Computed values

Calculations on an ultrathin sheet of ordered GaSe₀.₅S₀.₅ with rev-vdW-DF2 (remark: doubtful) yield a VBM depth below vacuum of 6.4 eV.
With r2SCAN meta-GGA, we obtain for Mg₂Cd₂HgTeSe₄(100) surface (C2, monoclinic) (film thickness 14.5 Å) (remark: doubtful: the cells may differ in a second way, such as a distortion that only some of them made, so their differences needn't come from the stated change) a VBM depth below vacuum of 5.8 eV.
Calculations on an ultrathin sheet of ordered MoS₁.₅Se₀.₅ (Cm, monoclinic) (2-layer slab) with DFT-LDA (remark: doubtful) yield a VBM depth below vacuum of 5.2 eV.
With HSE06 hybrid DFT, we obtain for B₂NP(11-20) surface (P3m1, trigonal) (film thickness 4.3 Å) a VBM depth below vacuum of 6.0 eV.
With DFT (PBE), we obtain for TiS₂(110) surface (Pca2₁, orthorhombic) (film thickness 12.7 Å) a VBM depth below vacuum of 5.5 eV.
Calculations on a sheet of SnBiSbTe4 with LAK (remark: doubtful) yield a VBM depth below vacuum of 4.9 eV.
With DFT (PBEsol), we obtain for the (100) surface of KC (Immm) (9.3 Å film) a VBM depth below vacuum of 3.8 eV.
With HSE06@PBE, we obtain for ordered PbSe₀.₈Te₀.₂(100) surface (C2/m, monoclinic) (film thickness 6.3 Å) a VBM depth below vacuum of 5.0 eV.
With DFT-LDA, we obtain for Si₂CGe(11-20) surface (P3m1, trigonal) (film thickness 6.9 Å) a VBM depth below vacuum of 4.5 eV.
With DFT (PBEsol), we obtain for ordered GaP₀.₆As₀.₄(11-20) surface (R3m, rhombohedral) (film thickness 7.8 Å) a VBM depth below vacuum of 5.2 eV.
Calculations on the (11-20) surface of hexagonal Y2O2S (P-3m1) (3.8 Å film) with HSE06@PBE yield a VBM depth below vacuum of 5.7 eV.
With r2SCAN meta-GGA, we obtain for a sheet of PbI2 a VBM depth below vacuum of 6.7 eV.
Calculations on GaBSb₂(11-20) surface (R3m, rhombohedral) (film thickness 8.0 Å) with r2SCAN meta-GGA yield a VBM depth below vacuum of 4.8 eV.
With DFT (PBE), we obtain for an ultrathin sheet of WSSe (Pm, monoclinic) (2-layer slab) (remark: doubtful) a VBM depth below vacuum of 4.9 eV.
Calculations on InGaAsSb(100) surface (Pmm2, orthorhombic) (film thickness 19.7 Å) with DFT (PBE) yield a VBM depth below vacuum of 4.5 eV.
With DFT (PBEsol), we obtain for the (11-20) surface of MgPbSSe (R3m) (8.1 Å film) a VBM depth below vacuum of 5.2 eV.